Simulation summary

Crystal	Case	Method	Remark	H − H(separated reactants) at 298 K [kJ mol⁻¹]
gas-phase ligand-exchange intermediate (reactants NbF5 + AlI3, products NbF4I + AlFI2)	singlet, with both the old and the new bonds	PBE0-D3(BJ)//ωB97X-D3(BJ)	not checked against measurements	-95.9